vdW-DF-C09 predicts that orthorhombic Sr$_{3}$CaS$_{4}$ (Cmmm, #65) has a theoretical band gap E$_{g}$ of 2.32 eV.
optB86b-vdW predicts that tetragonal TaIrPtNi (I-4m2, #119) has a theoretical band gap E$_{g}$ of 0.00 eV.
LAK predicts that monoclinic ScBiS$_{2}$ (C2/c, #15) has a theoretical band gap E$_{g}$ of 0.00 eV.
HSE06 predicts that orthorhombic ScNb$_{2}$Mo (Immm, #71) has a theoretical band gap E$_{g}$ of 0.00 eV.
vdW-DF3-opt1 gives MoAl (Fd-3m) a theoretical band gap E$_{g}$ of 0.00 eV.
HSE06 predicts that B-V2O5 (C2/c) has a theoretical band gap E$_{g}$ of 2.63 eV. Measurements on V2O5 (Pmmn) find a band gap of 2.34 eV.
PBEsol gives tetragonal SnGe$_{3}$ (P-4m2, #115) (shear strain of +1.12% between the [110] and [001] directions) a theoretical band gap E$_{g}$ of 0.00 eV.
r2SCAN gives monoclinic LiTaO$_{3}$ (C2/m, #12) a theoretical band gap E$_{g}$ of 4.13 eV. Experimentally, LiTaO3 (R3c) has a band gap of 4.7 eV.
PBEsol gives Rb2Ag2SeTe (P-6m2) (-3% biaxial strain in the (10-10) plane, other dimensions held) a theoretical band gap E$_{g}$ of 0.00 eV.
HSE06 gives RhP2 (P21/c) (on the lattice of AgP2) a theoretical band gap E$_{g}$ of 0.00 eV.
HSE06 predicts that CsYTe2 (P63/mmc) has a theoretical band gap E$_{g}$ of 2.07 eV.
r2SCAN predicts that In2Al2P3Sb (Cm) has a theoretical band gap E$_{g}$ of 1.10 eV.
HSE06+D3(BJ) predicts that monoclinic InSbTe$_{2}$Se (P2$_{1}$/m, #11) has a theoretical band gap E$_{g}$ of 0.17 eV.
HSE06 predicts that tetragonal Co$_{2}$HfGa (P4/mmm, #123) (-1.5% (001) biaxial strain) has a theoretical band gap E$_{g}$ of 0.00 eV.
r2SCAN gives Mg4Zn4S5Se3 (R3m) a theoretical band gap E$_{g}$ of 2.38 eV.
GW (G0W0@HSE06) predicts that rhombohedral InTaF$_{6}$ (R-3m, #166) has a theoretical band gap E$_{g}$ of 7.72 eV.
HSE06 gives orthorhombic HfTiNb$_{8}$ (Cmmm, #65) a theoretical band gap E$_{g}$ of 0.00 eV.
HSE06 gives monoclinic TlSeS (P2$_{1}$/c, #14) a theoretical band gap E$_{g}$ of 1.31 eV.
HSE06 gives rhombohedral PbSn (R-3m, #166) (-1% axial strain in the [1-100] direction) a theoretical band gap E$_{g}$ of 0.00 eV.
BEEF-vdW predicts that RhSb (P63/mmc) has a theoretical band gap E$_{g}$ of 0.00 eV.
LDA predicts that Mg2HgZn2S5 (I-4m2) (at 1.5 GPa) has a theoretical band gap E$_{g}$ of 1.50 eV.
PBEsol gives monoclinic Ca$_{6}$S$_{5}$Se (C2/m, #12) (-3% axial strain in the [100] direction) a theoretical band gap E$_{g}$ of 1.91 eV.
B3PW91 gives tetragonal Sr$_{2}$PtH$_{4}$ (I4/mmm, #139) a theoretical band gap E$_{g}$ of 1.91 eV.
HSE06 predicts that tetragonal In$_{2}$HfZn$_{3}$ (P4/mmm, #123) has a theoretical band gap E$_{g}$ of 0.00 eV.
PBEsol predicts that rhombohedral Ga$_{5}$P$_{3}$Sb$_{2}$ (R3m, #160) (+2% (11-20) biaxial strain) has a theoretical band gap E$_{g}$ of 0.00 eV.
SCAN0 gives monoclinic AuBS$_{2}$ (P2$_{1}$, #4) a theoretical band gap E$_{g}$ of 2.34 eV.
r2SCAN+rVV10 predicts that Ruddlesden-Popper Ba$_{2}$SnO$_{4}$ has a theoretical band gap E$_{g}$ of 3.43 eV.
HSE06 gives orthorhombic InS (Pnnm, #58) a theoretical band gap E$_{g}$ of 2.23 eV. In the lab, it shows a band gap of 2.07 eV (β, orthorhombic, indirect).
optPBE-vdW gives rhombohedral Eu$_{2}$CuZn (R3m, #160) a theoretical band gap E$_{g}$ of 0.00 eV.
AM05 gives trigonal Sr$_{2}$MgSe$_{3}$ (P-3m1, #164) a theoretical band gap E$_{g}$ of 2.19 eV.
B3PW91 predicts that hexagonal YHBr$_{2}$ (P6$_{3}$/mmc, #194) ((0001) biaxial strain, ε$_{∥}$ = +2.4%, ε$_{⊥}$ = 0) has a theoretical band gap E$_{g}$ of 4.88 eV.
HSE06+D3(BJ) predicts that AlSe2 (P-1) has a theoretical band gap E$_{g}$ of 1.90 eV.